Q: What does r²SCAN + T-matrix and Boltzmann transport give for Al on Ge's site in rutile GeO2 (P42/mnm) (charge -1, no free-carrier scattering, 1e20 defects/cm³, averaged over directions) (remark: this method missed its lab check on dopants that give free carriers)?
A: The lattice thermal conductivity at 300 K (with only the defect's mass change) is 50.3 W/(m K).

Task: estimate the HSE06 on r²SCAN geometries result for an O atom (bonded to 1 In, 1 Ga and 2 Zn; 3.79 Å from the defect) at an O vacancy holding two H (charge +2; as one H on metal and a hydroxyl; the missing O was bonded to 1 Ga and 3 Zn; nearest metals Ga at 1.7 Å, Zn at 2.1 Å, Zn at 2.2 Å, Zn at 2.7 Å and Ga at 3.0 Å) in amorphous multicomponent oxide with In, Ga and Zn cations in a mole ratio of 1:3:2 (remark: such values missed their lab check; a learned potential made the glass; includes a lasting rearrangement of the glass).
Answer: quadrupole coupling C_Q of ¹⁷O -1.56 MHz

Task: estimate the rev-vdW-DF2 on r²SCAN+rVV10 geometries result for the reaction Si-CH3 + H2O → Si-OH + CH4 of one molecule with one Si-CH3 bond in hydrogenated amorphous silicon carbonitride (SiCN:H) with 39% H (modelled as Si36N22C28H54) (at one 1.87 Å bond picked for a low transition state, with the attacked Si bonded to 2 N and 2 C, and the leaving C to 3 H and 1 Si at angles of 109°, 110° and 114° to the bond) (remark: the same calculation in r2SCAN+rVV10 missed its lab check on reaction energies; the glass is a bond-switching model).
Answer: reaction energy (from the free gas and the empty glass, with the by-product removed to the gas, negative if favourable) -1.38 eV

Q: What does PBEsol ΔSCF on r²SCAN+rVV10 geometries give for a B atom (bonded to 3 Cl, and to Si of the surface) of intact adsorbed BCl3 on clean (010)-oriented NiSi surface (Pnma convention, b shorter than a and c) (coverage 0.89 × 10¹⁴ cm⁻²) (remark: its lab check passed, but had no case like this; the thin slab distorts; the surface is metastable, as it has a lower form; at best metastable, as a reacted form is lower)?
A: The core-level B 1s binding energy (from the Fermi level, calibrated to one measured line) is 191.49 eV.

Q: What does DFT (PBEsol) give for In_6 cluster adsorbed on W(110) (minimum-energy configuration found, non-reacted with the surface) (remark: the same calculation in r2SCAN+rVV10 missed its lab check; a larger cell may hold a lower, longer shape)?
A: The binding energy per atom against isolated adatoms (positive if bound) is 0.26 eV, the energy to detach one atom as an isolated adatom is 0.32 eV, the binding energy per atom against free atoms (positive if bound) is 3.57 eV, the energy to split into adsorbed clusters of 4 and 2 atoms is 0.40 eV and the energy to split into adsorbed clusters of 3 and 3 atoms is 0.50 eV.

Task: estimate the ωB97M-V//ωB97X-D3(BJ) result for gaseous LaH⁻ (anion of: lanthanum monohydride).
Answer: ground-state spin multiplicity 2

Task: estimate the r²SCAN+rVV10//rev-vdW-DF2 result for the reaction CH2CHCHCHO* + O* → CH2CHCHCO* + OH* on Rh(211) (remark: not checked against measurements; the slab's lower magnetic state isn't used).
Answer: reaction energy (each species adsorbed separately) -0.10 eV

Task: estimate the r²SCAN+rVV10 result for the reaction Si-O + HBr → Si-Br + H-O of one molecule with one Si-O bond in vitreous SiO2 (for one 1.64 Å Si–O bond chosen for its low-energy transition state, attacked Si coordinated by 4 O, leaving O by 2 Si, Si–O–Si angle 128°) (remark: this method missed its lab check on reaction energies; a learned potential made the glass).
Answer: reaction energy (from the free gas and the empty glass, negative if favourable) 0.02 eV

Q: What does HSE06-D3(BJ)//r²SCAN+rVV10 give for the reaction Si-H* + Ru(PhEt)(Et-chd) → Si-Ru(PhEt)(Et-chd·H)* (Ru(PhEt)(Et-chd) = (1-ethyl-1,4-cyclohexadiene)(ethylbenzene)ruthenium) on Si(100)-(2×1), with one H on each dimer atom (1.18 nm² cell) (remark: r2SCAN+rVV10 missed its lab check on barriers; a lower path may exist; crowded by its periodic images)?
A: The activation barrier (from the adsorbed state) is 1.28 eV and the transition-state energy (relative to the separated reactants) is 0.49 eV.

Task: estimate the rev-vdW-DF2 result for SiCl2CH3 adsorbed on the silicon-terminated (021) face of the C49 polymorph of TiSi2 (a axis shortest, b axis longest) (remark: this method missed its lab check).
Answer: formation energy (against CH4(g), SiH4(g), HCl(g) and H2(g)) -2.33 eV

Q: What does B2GP-PLYP-D3(BJ)//ωB97X-D3(BJ) give for the gas-phase electron-impact dissociative ionization e + C2F3Cl → CFCl⁺ + CF2 + 2e (parent molecule: chlorotrifluoroethylene) (remark: this method's mean absolute error is over its lab check's limit)?
A: The thermochemical threshold energy at 0 K is 13.60 eV.

Task: estimate the r²SCAN-D4//ωB97X-D3(BJ) result for the reaction SnCl2(NH3)(g) → SnCl2(g) + NH3(g) (remark: not checked against measurements).
Answer: bond dissociation energy at 0 K 0.93 eV